DFT results

Crystal, Space group, System, Method, Remark, Result
K2GeCl6, I4/m, +3% shear strain between [100] and [001], evGW@r2SCAN, -, calculated smallest valence-to-conduction band gap at the same k-point 5.691 eV
NaPH2, Imm2, -, PET-MAD-S 1.6 (machine-learned potential), without LO-TO splitting, highest Γ-point phonon frequency 2352 cm-1
V4AuGa, "Cmmm, no. 65", -, HISS, -, density of states within about 0.2 eV of the Fermi energy 0.625 states/eV per atom
Al4In3Ga, P4/mmm, -, r2SCAN, -, mass density 5.401 g/cm3; average nearest-neighbour interatomic distance 2.968 angstrom; unit cell dimension a 3.156 angstrom; lattice constant c 16.12 angstrom; mean bond length between the Al site and its 12 nearest neighbours 3.059 angstrom